Simulation summary

Task: estimate the r²SCAN result for SrPF7 in P-1.
Answer: electron occupation of the 3p subshell per phosphorus atom 0.8, normalized first moment of the occupied P 3p projected density of states about the VBM -6.29 eV, electron occupation of the 2p subshell per fluorine atom 5.6 and normalized first moment of the occupied F 2p projected density of states about the VBM -2.70 eV

Q: What does r²SCAN give for Ti4MnCo5 intermetallic in P4/mmm?
A: The C11 is 272 GPa, the C12 is 108 GPa, the C13 is 104 GPa, the C33 is 272 GPa, the C44 is 99.1 GPa and the C66 is 103 GPa.